Simulation summary

* orthorhombic Zr10Ti2PdIn3 intermetallic in Pmm2, close pair: DFT (PBEsol) N(E) within ~0.4 eV of E_F 1.088 states/eV per atom, defect–defect interaction energy (negative if attractive) -0.068 eV
* trigonal Zn2HgS2Te in P3m1, Se substituting for S (site 2 of 4), 6.25% Se: BEEF-vdW (remark: doubtful: the cells may differ in a second way, such as a distortion that only some of them made, so their differences needn't come from the stated change) calculated energy gap between occupied and unoccupied states 0.020 eV
* rhombohedral LaY4Al2 intermetallic in R-3m, (11-20) facet, 8.0 Å film: DFT (LDA) N(E) within ~0.2 eV of E_F 1.379 states/eV per atom
* monoclinic barium arsenide (BaAs3) in P21/c: r²SCAN+D3(BJ)-ATM E_form -0.77 eV/atom
* tetragonal Zn3Se2Te in I-4m2, (100) facet, 4.1 Å film: DFT (LDA) (remark: doubtful: it includes the strain energy of another functional's geometry) specific surface energy 0.39 J m⁻²
* trigonal zirconium palladium telluride (ZrPdTe4) in P-3m1, Hf substituting for Zr, 1 in 4: optB88-vdW N(E) within ~0.4 eV of E_F 0.444 states/eV per atom
* monoclinic yttrium scandium aluminum nitride (YSc2Al2N5) in C2/m: DFT (r2SCAN) harmonic mean of the directional hole effective masses 0.478 m_e
* monoclinic indium gallium aluminum telluride (InGa3Al2Te6) in Cm: SevenNet-l3i5+D3(BJ) (machine-learned potential) Voigt–Reuss–Hill shear modulus 11.97 GPa, Hill-averaged Young's modulus 30.93 GPa, ω_max(Γ) of the simulation cell 363.8 cm-1, energy of mixing ΔE_mix (reference states: Ga2AlTe3 and In2AlTe3, both in space group C2/m) -3.292 meV/atom, Poisson's ratio from the Hill-averaged bulk and shear moduli 0.293